Ru [P63/mmc, No. 194], substitutional Cu-Cu pair on Ru sites, supercell size: 96 sites by DFT (r2SCAN) -> pair separation r(Cu–Cu) for the most stable structure identified 2.63 angstrom